Computed values

rhombohedral Tl$_4$Y$_3$NpSe$_8$ [R$\bar{3}$m] was studied in r²SCAN+rVV10 shifted to the HSE06 gap, where its refractive index at long wavelengths equals 2.72, its electronic permittivity equals 7.41, its refractive index at 589 nm equals 3.04, its birefringence at long wavelengths equals 0.008, its birefringence at 589 nm equals 0.117 and its onset of direct absorption at 1 per μm equals 1.93 eV.